SnSi<sub>10</sub>C in Pm
functional: SCAN+rVV10
calculated gap between filled and empty levels: 0.000 eV